First-principles data

Formula & Space group & System & Theory & Remark & Result \\
\hline
gas-phase dissociative electron attachment e⁻ + TaCl4(dmae) → TaCl4⁻ + dmae & - & dmae: 2-dimethylaminoethoxo & ωB97M-V//ωB97X-D3(BJ) & not checked against measurements; the double hybrid and the other functionals disagree; a ground state's spin is unsure & thermochemical onset at 0 K 2.97 eV \\
hydroxylated m-ZrO2(-111) surface (4.5 bridging OH/nm²) & - & reaction Zr(NMe2)4 → Zr(NMe2)3* + NMe2* (Zr(NMe2)4 = tetrakis(dimethylamido)zirconium) at a full inhibitor layer of (dimethylamino)trimethylsilane (bound by SiMe3(NMe2) + H* → SiC3H9* + C2H7N; 3.0 per nm²), slab cell with a surface area of 1.33 nm² & r2SCAN+rVV10 & not checked against measurements; a higher saddle may lie on the way; from a constrained structure, not a true saddle & ΔE‡ relative to the separated reactants 2.67 eV; activation barrier from the adsorbed state 3.38 eV; ΔETS = ETS(with inhibitor) − ETS(without inhibitor), best site on each surface 4.31 eV \\
non-crystalline In-Ga oxide of metal composition In:Ga = 1:2 & - & O atom (bonded to 3 Ga; 3.99 Å from the defect) at interstitial H (charge -1; as a hydroxyl; nearest metals Ga at 2.4 Å, In at 2.5 Å, In at 2.8 Å, Ga at 2.9 Å and Ga at 3.0 Å) & r²SCAN & not checked against measurements; a learned potential made the glass; it may ionize in a larger cell; metals trap two of the electrons, and in HSE06 such forms are almost never as stable as charge +1; without the cell's charged background, about 0.2 eV higher per unit of positive charge; with the core hole its sign may differ & initial-state oxygen 1s core-electron binding energy minus its mean value in the film without defects 0.57 eV; initial-state chemical shift of the O 1s XPS binding energy from the same atom's defect-free value 0.00 eV \\
tetragonal (P42/nmc) ZrO2 with La on 6.25% of the cation sites and Ta on 6.25% of the cation sites & - & stress-free, one quasi-random Zr28La2Ta2O64 cell & r2SCAN+rVV10 & - & ECN(La) 7.9; mean bond length around La 2.413 angstrom; ECN(Zr) 6.6; mean bond length around Zr 2.152 angstrom; ECN(Ta) 4.8; mean bond length around Ta 1.951 angstrom \\
non-crystalline Si3N4 with 4.3 surface NH2 and 4.3 surface NH per square nanometer & - & bis(2,4-dimethylpentadienyl)ruthenium adsorbed on a full inhibitor layer of acetic acid (bound by AcOH + NH2* → C2H3O2* + NH3; 4.3 per nm²), less one molecule per cell,, slab cell with a surface area of 1.16 nm² & optB88-vdW//r2SCAN+rVV10 & not checked against measurements; one patch of a glass that a learned potential made; the slab has a lower form & molecular adsorption energy (negative if bound) -1.08 eV \\
complexation reaction [TiO(C3H2O4)(H2O)3] + C3H4O4 ⇌ [Ti(C3H3O4)2(OH)2(H2O)] + H2O in aqueous medium & - & ligand, in any protonation state: malonate & ωB97M-V/SMD//B3LYP-D4 with 12 explicit outer waters & not checked against measurements, and ωB97M-V/SMD's mean absolute error on binding constants is 1.8 log units & log_10 K (25 °C) 0.3; standard Gibbs energy of reaction (ΔrG°) at 25 °C -1.8 kJ/mol \\
interstitial C near the interface of SiO2 on the polar faces of 4H-SiC & - & 6.1 Å into the 4H-SiC from interface 2, the C face, (000-1), of 4H-SiC against SiO2, bonded to 1 C + 2 Si at charge +2, bonded to 4 Si at charge -2 & r²SCAN & one site in one model; a lower state of another sort isn't counted; the defect moves or rebonds away from this site; the same calculation in HSE06 missed its lab check & (0/-1) charge transition level above the VBM of 4H-SiC 2.29 eV; (-1/-2) charge transition level above the VBM of 4H-SiC 2.31 eV \\
fragmentation of adsorbed Al(C2H5)F into AlF and C2H5 adspecies on Al-terminated Al3Ta(110) & - & - & rev-vdW-DF2 & this method puts whole depositions too far uphill & ΔrE for separately adsorbed species 0.78 eV \\
amorphous InGaZnO4 & - & Ga atom (with a share of the trapped electrons; neighbours O at 1.94, 1.95 and 1.97 Å; nearest metal Zn at 2.44 Å; 1.47 Å from the defect) at an O vacancy holding one H (charge -1; as H on metal; the missing O was bonded to 3 In and 1 Ga; nearest metals Ga at 1.5 Å, Zn at 1.9 Å, Ga at 2.2 Å, Zn at 3.2 Å and Ga at 3.3 Å) & HSE06 on r2SCAN geometries & such values missed their lab check; a learned potential made the glass; metals trap two of the electrons, and in HSE06 such forms are almost never as stable as charge +1; the sign means little, as η is near 1 & ⁷¹Ga NMR quadrupolar coupling parameter C_Q 16.3 MHz; EFG tensor asymmetry 0.92 \\
V_O in a-Ga2O3 & - & structure 7, 180 atoms per cell, EF = EC, μ = ½E(O2) & HSE & a learned potential made the glass; not checked against measurements; corrected for the glass's own relaxation & E_form,min + E_mig (long-range), charge +2 4.74 eV \\
rutile TiO2 supercell (8 formula units) with 1 Al and 1 Ta substituting for Ti atoms & - & most stable configuration found, (110)-oriented film, 0% in-plane biaxial strain, Cm symmetry, axes of the ideal rutile cell, a ≤ b & DFT-LDA & the same calculation in r2SCAN+rVV10 missed its lab check; for one orientation of the dopants; the cell is polar, so this may be a frozen ferroelectric's response; r2SCAN+rVV10 missed a lab check of how strain shifts anatase's soft mode; undoped rutile TiO2 comes out much too soft & soft-mode wavenumber along a 115 cm-1; soft-mode wavenumber along b 115 cm-1; wavenumber of the soft transverse optical phonon polarised along c 115 cm-1; soft-mode fraction of the ionic dielectric tensor component ε_ion,aa 0.31; ratio of the soft-mode dielectric strength to the ionic permittivity along b 0.31; soft-mode fraction of the ionic dielectric constant along c 0.10 \\
dissociation of SiH3Cl* into SiH2Cl* and H* on the Si-terminated CoSi2(111) surface precovered with 16.1 Si atoms/nm² & - & lateral cell area: 1.12 nm² & r2SCAN+rVV10//rev-vdW-DF2 & the same calculation in rev-vdW-DF2 missed its lab check on clean surfaces' barriers; DFT didn't follow the whole path & activation energy from the adsorbed reactant 0.52 eV; activation energy of the reverse reaction from the separately adsorbed products 1.60 eV; ETS relative to the gas-phase reactant 0.25 eV \\
gas-phase electron-impact dissociative ionization e + IrH2Cl → IrHCl⁺ + H + 2e & - & - & r2SCAN-D4//ωB97X-D3(BJ) & not checked against measurements & thermochemical onset at 0 K 12.10 eV \\
o-HfO2 & Pca2_1 & vacant O site complexed with N at the O position, charge 0, spin 1/2, on the O site with 3 Hf at a mean 2.10 Å and the O site with 4 Hf at a mean 2.18 Å, about C1 symmetry, nucleus: Hf with 6 O at 2.10 to 2.21 Å, with the most spin & PBEsol on HSE06 geometries & hardly checked against measurements for such a metal; the electron may be partly the host's own; the orbital term is left out, and may be large; the isotropic part lacks core polarization & isotropic component of the ¹⁷⁷Hf hyperfine tensor 233 MHz; axial hyperfine constant b of hafnium-177 with A∥ = a + 2b 14.5 MHz \\
bare W(110) & - & bis(tert-butylimido)bis(dimethylamido)molybdenum adsorbed on a full inhibitor layer of 3-hexyne (bound by hexyne → C6H9* + ½ H2; 3.4 per nm²), less one molecule per cell,, 1.48 nm² cell & r2SCAN+rVV10 & - & d(Mo_mol···H_inh), shortest 3.27 angstrom; height of the precursor's Mo relative to the undisturbed layer's topmost non-H atom 2.7 angstrom; Bader charge of the adsorbate 0.00 e \\
the gas-phase reaction Hf(CH3)2Cp2 → Hf(CH3)Cp2 + CH3 & - & - & ωB97M-V//PBE0-D3(BJ) & not checked against measurements & molar enthalpy of reaction at 298 K 288.7 kJ/mol \\
gas-phase dissociative electron attachment e⁻ + AlCl(NEtMe) → AlCl + NEtMe⁻ & - & - & PBE0-D3(BJ)//ωB97X-D3(BJ) & not checked against measurements & thermochemical onset at 0 K 1.41 eV \\
bare Ru(0001) & - & N atom (bonded to N, and to 3 Ru of the surface) of intact adsorbed N2O, coverage 0.99 per nm² & PBEsol ΔSCF on r2SCAN+rVV10 geometries & not checked against measurements; at best metastable, as a reacted form is lower & N 1s core-level shift (CLS) in binding energy from N bonded to N in the free N2O molecule, after addition of the adsorbate-free work function -4.87 eV \\
gaseous CH2NHMe & - & name: methylaminomethyl radical & r2SCAN-D4//ωB97X-D3(BJ) & not checked against measurements; more diffuse functions might bind the anion more; the ion is at best metastable & vertical electron detachment energy of the anion -0.08 eV \\
gas-phase dissociation Ir(hfac)(C2H4) → Ir(hfac) + C2H4 & - & hfac: hexafluoroacetylacetonato & r2SCAN-D4//ωB97X-D3(BJ) & not checked against measurements & BDE(0 K) 2.59 eV \\
amorphous In-Ga-Zn-O (In:Ga:Zn = 2:1:1) & - & O atom (bonded to 1 In, 1 Ga and 2 Zn; to 1 In, 1 Ga and 1 Zn without the defect; 3.30 Å from the defect) at interstitial H (charge +1; as a hydroxyl; nearest metals Zn at 2.5 Å, Ga at 2.5 Å, In at 2.6 Å, Ga at 2.7 Å and In at 2.8 Å) & HSE06 on r2SCAN geometries & such values missed their lab check; a learned potential made the glass & ¹⁷O NMR quadrupolar coupling parameter C_Q 4.23 MHz \\
Hf0.5Zr0.5O2 (polar orthorhombic, Pca2_1) co-doped with Al on 6.25% and Gd on 6.25% of cation sites, with charge-compensating vacancies on 3.12% of the O sublattice & - & σ = 0, single SQS configuration, Hf14Zr14Al2Gd2O62 & r2SCAN+rVV10 & - & mass density 7.948 g/cm^3; effective polar phonon wavenumber 258 cm-1 \\
clean Si(100) surface with the p(2×2) buckled-dimer reconstruction & - & one impact of a neutral 5 eV H atom, θ = 0° from the surface normal, impact parameter b = 1.79 Å (Si, top layer) and 0.84 Å (Si, depth 1.4 Å), T_slab = 0 K, depth = 0 at the topmost host atom, negative above & r2SCAN molecular dynamics & the total energy wasn't well conserved; one trajectory, not a mean & kinetic energy of the substrate at t = 11.8 fs 0.21 eV; kinetic energy of the substrate at t = 13.8 fs 0.28 eV; kinetic energy of the substrate at t = 29.5 fs 0.27 eV; kinetic energy of the substrate at t = 31.3 fs 0.74 eV; kinetic energy of the substrate at t = 54 fs 1.18 eV; kinetic energy of the substrate at t = 78 fs 0.87 eV \\
pristine cobalt (0001) substrate & - & O atom (bonded to C, and to Co of the surface) of intact adsorbed HCOOH, coverage 1.19 × 10¹⁴ cm⁻² & r2SCAN+rVV10 & - & d_O-C 1.23 angstrom; r(O_ads–Co_surf) 2.05 angstrom; z − z(top heavy atom of the adsorbate-free surface) 2.2 angstrom \\